{"formula": "cubic TiPdNiGa intermetallic", "sg": "F-43m, No. 216", "case": "neutral gallium vacancy, 32-atom cell, chemical potentials of the pure elements", "xc": "PET-OMat-S (machine-learned potential)", "formation energy [eV]": 2.37}